Simulation summary

r2SCAN+rVV10 gives an AgSrBa2(010) slab [Pnma, #62] (11.1 Å thick film) a work function φ of 2.41 eV.